Computed values

At the Meep, on r²SCAN with the gap of HSE06 level, Mo3Sc2O12 [Pbcn] shows an extinction ratio of the wire grid at 193 nm of 39.9 dB and a transmission of the wire grid at 193 nm of 26 %. According to Meep, on r²SCAN with the gap of HSE06, BaGeS3 [P2_1/c] has an extinction ratio of the wire grid at 193 nm of 36.4 dB and a transmission of the wire grid at 193 nm of 20 %. According to Meep, on r²SCAN, InPtNd [P-62m] has an extinction ratio of the wire grid at 193 nm of 13.7 dB and a transmission of the wire grid at 193 nm of 26 %. According to Meep, on r²SCAN, In6IrBa [Immm] has an extinction ratio of the wire grid at 193 nm of 7.0 dB and a transmission of the wire grid at 193 nm of 25 %. According to Meep, on r²SCAN, Zn2Ba2As3 [C2/m] (gap: own, wavelength: 193, period: 100, width: 30, height: 150) has an extinction ratio of the wire grid at 193 nm of 15.2 dB and a transmission of the wire grid at 193 nm of 28 %. At the Meep, on r²SCAN+U with the gap of HSE06 level, V2SiO5 [Fddd] shows an extinction ratio of the wire grid at 193 nm of 13.3 dB and a transmission of the wire grid at 193 nm of 47 %. At the Meep, on r²SCAN with the gap of G0W0@r²SCAN level, MgCaLiSiN3 [C2/m] (gap: G0W0, wavelength: 193, period: 100, width: 30, height: 150) shows an extinction ratio of the wire grid at 193 nm of 17.3 dB and a transmission of the wire grid at 193 nm of 26 %. According to Meep, on r²SCAN with the gap of HSE06, SnZr3O8 [P1] has an extinction ratio of the wire grid at 193 nm of 13.4 dB and a transmission of the wire grid at 193 nm of 20 %. According to Meep, on r²SCAN, AlNi2Ca [P6_3/mmc] has an extinction ratio of the wire grid at 193 nm of 12.1 dB and a transmission of the wire grid at 193 nm of 25 %. According to Meep, on r²SCAN+rVV10, InRh2As [P2_1/c] has an extinction ratio of the wire grid at 193 nm of 20.9 dB and a transmission of the wire grid at 193 nm of 30 %.